Simulation summary

crystal  symmetry  theory  remark  result  lab value
Rb$_2$KCrH$_6$  Fm$\bar{3}$m  DFT-r2SCAN  -  volume 16.2 Å³/atom  -
SrCd2Ge2  I4/mmm  DFT-r2SCAN  -  elastic constant (C11) 99.7 GPa; elastic constant (C12) 19.0 GPa; elastic constant (C13) 43.9 GPa; elastic constant (C33) 75.7 GPa; elastic constant (C44) 10.5 GPa; elastic constant (C66) 17.1 GPa  -
CrMnP$_2$  P2$_1$/m  DFT-r2SCAN  -  magnetic moment 0.00 μB/atom  -
Fr$_2$CrAs$_2$  Ibam  r2SCAN+rVV10  -  field gradient Vzz (As) 9.53 ×10²¹ V/m²; field gradient's asymmetry (As) 0.39; quadrupole coupling size (As) 71.6 MHz; highest NQR line (As) 36.7 MHz  -
V3Fe  Fm-3m  DFT-r2SCAN  -  mean Bader basin volume (V) 11.6 Å³; mean Bader basin volume (Fe) 15.7 Å³  -
C$_{22}$H$_{10}$Br$_2$F$_4$  P$\bar{1}$  r2SCAN+rVV10 shifted to the HSE06 gap  -  refractive index at 589 nm (at 14° from a) 1.55; refractive index at 589 nm (at 13° from b) 2.14; refractive index at 589 nm (at 36° from c) 2.49  -
CsLiNpO$_3$  Cmcm  DFT-r2SCAN  -  electron density of states mass 3.9 m_e; effective density of conduction states at 300 K 1.9e+20 per cm³; distance to the next conduction band of its spin 0.07 eV; distance to the conduction bottom of the other spin 0.86 eV; hole mass 13 m_e; hole density of states mass 10 m_e  -
Co$_3$Pd$_4$  C2/m  DFT-r2SCAN  -  log moment slope with log volume 0.01; hydrostatic bulk modulus 173 GPa  -
Sr$_4$Nb$_3$O$_{10}$  I4/mmm  DFT-r2SCAN  -  plasma frequency 3.56 eV; rms Fermi velocity 5.24 ×10⁵ m/s; resistivity times mean free path 21.7 ×10⁻¹⁶ Ω m²; lowest plasma frequency 1.42 eV; highest plasma frequency 4.24 eV; resistivity times mean free path along best axis 16.2 ×10⁻¹⁶ Ω m²  -
SrRuRhB2  I-4m2  DFT-r2SCAN  metallic, and in good metals electrons carry most of the heat  bulk over shear modulus 1.84; longitudinal sound speed 5.14 km/s; transverse sound speed 2.89 km/s; mean sound speed 3.21 km/s; Debye temperature 376 K; minimum lattice thermal conductivity 0.94 W/(m K)  -
BaCa$_2$Zn$_2$Ge$_2$  R$\bar{3}$m  DFT-r2SCAN  -  electrons per atom (filled shells, Ge 4p) 4.2; band centre from the Fermi level (filled shells, Ge 4p) -2.74 eV  -
lanthanum indate (LaInO$_3$)  P6$_3$/mmc  DFT-r2SCAN  -  mean Bader charge (La) 2.16 e; mean Bader charge (In) 1.88 e; mean Bader charge (O) -1.35 e  -
V2GaAl2  C2/c  DFT-r2SCAN  -  states at the Fermi level 0.43 per eV per atom  -
IrTeSe  P3m1  r2SCAN+rVV10  -  interband ε2 (3 eV) 15; interband ε2 (5 eV) 6.8  -
V$_5$Rh$_4$Ir  P4/mmm  DFT-r2SCAN  -  reflectance (450 nm) 65 %; reflectance (550 nm) 66 %; reflectance (633 nm) 65 %; reflectance (650 nm) 64 %  -
TaPd$_{12}$In$_3$  P4/mmm  DFT-r2SCAN  -  mean Bader basin volume (Ta) 12.8 Å³; mean Bader basin volume (Pd) 16.3 Å³; mean Bader basin volume (In) 14.8 Å³  -
YPoI  Pmmn  r2SCAN+rVV10  -  nearest neighbours (Y–I) 3.04 Å; nearest neighbours (Y–Po) 3.13 Å  -
Cs$_2$AlBSe$_4$  C2  r2SCAN+rVV10  -  electron effective mass 0.87 m_e  -
PtV2S6  C2/m  r2SCAN+rVV10  -  plasma frequency 1.17 eV; rms Fermi velocity 2.39 ×10⁵ m/s; resistivity times mean free path 95.6 ×10⁻¹⁶ Ω m²; lowest plasma frequency 0.80 eV; highest plasma frequency 1.65 eV; resistivity times mean free path along best axis 54.7 ×10⁻¹⁶ Ω m²  -
Ba$_5$Ga$_5$Ge  P$\bar{6}$m2  DFT-r2SCAN  -  field gradient Vzz (Ge) -0.63 ×10²¹ V/m²; field gradient's asymmetry (Ge) 0.00; quadrupole coupling size (Ge) 2.98 MHz; highest NQR line (Ge) 0.497 MHz  -
κ-gallium oxide  Pna2$_1$  DFT-r2SCAN  -  electron effective mass 0.26 m_e  Ga2O3 (β, C2/m): electron mass 0.28 m_e
Cs$_4$Rb$_2$BiSb  P$\bar{6}$m2  r2SCAN+rVV10 shifted to the HSE06 gap  -  refractive index at 589 nm (across c) 1.62; refractive index at 589 nm (along c) 2.42  -
Tl3LaBr6  P21/c  r2SCAN+rVV10  -  formation energy -1.46 eV/atom  -
C12H20N14Ni  P-1  r2SCAN+rVV10  -  formation energy -0.01 eV/atom  -
Cs2CuMnSe4  Fddd  r2SCAN+rVV10  -  formation energy -0.88 eV/atom  -
MoCrNiRh  Pmmm  DFT-r2SCAN  -  interband ε2 (0.5 eV) 52; interband ε2 (0.75 eV) 50; interband ε2 (1 eV) 46; interband ε2 (1.25 eV) 46; interband ε2 (1.5 eV) 49; interband ε2 (2 eV) 45  -
ZrFe$_4$Rh  F$\bar{4}$3m  DFT-r2SCAN  -  unscreened plasma energy of free electrons 3.21 eV; lowest plasmon 9.48 eV; plasmonic quality −ε1/ε2 at 633 nm 0.24; sunlight absorbed by an opaque piece 38 %; daylight through a 10 nm film 19 %; mean interband ε2 from 800 to 2500 nm 47  -
Y3Au2Ga4  C2/m  DFT-r2SCAN  -  states at Fermi level with spin-orbit coupling 0.32 per eV per atom  -
Nb$_{12}$Ga$_3$Ge  Pmmm  DFT-r2SCAN  -  states at the Fermi level per eV per atom of its element (Nb 4d) 1.75; states at the Fermi level per eV per atom of its element (Ga 4s) 0.046; states at the Fermi level per eV per atom of its element (Ga 4p) 0.51; states at the Fermi level per eV per atom of its element (Ge 4s) 0.049; states at the Fermi level per eV per atom of its element (Ge 4p) 0.39  -
SrFeAgP  P4/nmm  DFT-r2SCAN  -  field gradient Vzz (Sr) -5.26 ×10²¹ V/m²; field gradient's asymmetry (Sr) 0.01; quadrupole coupling size (Sr) 38.8 MHz; highest NQR line (Sr) 6.46 MHz; field gradient Vzz (Fe) 0.79 ×10²¹ V/m²; field gradient's asymmetry (Fe) 0.00  -
Rb$_2$Li$_2$SrF$_7$  C2/m  DFT-r2SCAN  -  electron mass (at 19° from c) 32 m_e  -
C$_{16}$H$_{22}$Fe$_3$N$_2$O$_{20}$P$_4$  P$\bar{1}$  r2SCAN+rVV10  -  spin polarisation of current -74 %  -